Formula, Space group, Case, Theory, Remark, Isotropic hyperfine parameter a for ²⁷Al [MHz], ²⁷Al anisotropic hyperfine constant b (A∥ = a + 2b) [MHz]
wurtzite AlN, P63mc, "Ti on Al's site next to Y on Al's site, charge 0, spin 1/2, about Cs symmetry, nucleus: Al with 4 N at 1.87 to 1.90 Å, 3.17 Å from the atom with the most spin, mean of 2 alike", r²SCAN on HSE06 geometries, the isotropic part lacks core polarization, 16.1, 1.17
θ-Al2O3, C2/m, "vacancy of O next to a vacancy of O, charge -1, spin 1/2, on the O site with 3 Al at a mean 1.83 Å and the O site with 3 Al at a mean 1.79 Å, about C1 symmetry, nucleus: Al with 4 O at 1.89 to 2.07 Å, with the most spin", DD-PBE0 on HSE06 geometries, the isotropic part lacks core polarization, 780, 19.0
monoclinic ZrO₂, -, "Al on the Zr site paired with Al on the Zr site, charge -1, spin 1/2, about C1 symmetry, nucleus: Al with 4 O at 1.84 to 1.88 Å, part of the defect, 2.65 Å from the atom with the most spin", PBEsol on HSE06 geometries, this charge is never the stable one; the isotropic part lacks core polarization, -11.6, 0.47
monoclinic Ga₂O₃, -, "Al on the Ga site paired with Zn on the Ga site, charge 0, spin 1/2, on the Ga site with 4 O at a mean 1.84 Å and the Ga site with 6 O at a mean 2.00 Å, about C1 symmetry, nucleus: Al with 6 O at 1.87 to 1.99 Å, part of the defect, 1.96 Å from the atom with the most spin", r²SCAN on HSE06 geometries, the isotropic part lacks core polarization, -16.1, 0.75
Si2N2O, Cmc21, "Al on Si's site next to N on O's site, charge 0, spin 1, about C1 symmetry, nucleus: Al with 4 N at 1.78 to 1.88 Å, part of the defect, 1.88 Å from the atom with the most spin", DD-PBE0 on HSE06 geometries, the isotropic part lacks core polarization, -20.3, 1.15
cubic Y₂O₃, -, "Al on the Y site paired with Si on the Y site, charge 0, spin 1/2, on the Y site with 6 O at a mean 2.28 Å and the Y site with 6 O at a mean 2.28 Å, about C1 symmetry, nucleus: Al with 5 O at 1.84 to 2.08 Å, part of the defect, 5.55 Å from the atom with the most spin", r²SCAN on HSE06 geometries, this charge is never the stable one; the isotropic part lacks core polarization, 3.12, 0.06
A-La₂O₃, -, "Al on the La site paired with a vacancy on the O sublattice, charge +1, spin 1/2, on the O site with 6 La at a mean 2.73 Å, about Cs symmetry, nucleus: Al with 4 O at 1.80 to 1.81 Å, part of the defect, 6.01 Å from the atom with the most spin", r²SCAN on HSE06 geometries, the isotropic part lacks core polarization, -1.59, 0.29